DFT results

When an extra Bi atom in amorphous La2O3 (charge +5, Fermi level at mid-gap, mean over cells' lowest sites) is calculated with DFT-r2SCAN (remark: not checked against measurements; a learned potential made the glass; the glass settled further in some cells; charge or spin leaves the guest in some cells), the dissolution energy relative to bulk Bi is 3.81 eV and the solution energy relative to an isolated Bi atom is 1.53 eV.

We ran rev-vdW-DF2 on an ordered monolayer of the thiol C10H5F17S (R-SH → RS* + H*, R = 1H,1H,2H,2H-perfluorodecyl, H* on a surface anion) on clean rutile TiO$_2$(110) slab (remark: not checked against measurements; sensitive to the slab's thickness; a small difference, which magnifies errors; at one density or more, protons moved, so the layer isn't quite the equation's product) and found that its reaction energy ΔE$_r$ per molecule inserted into the monolayer (from 2.61 to 3.49 molecules/nm², negative if downhill) is -1.6 eV.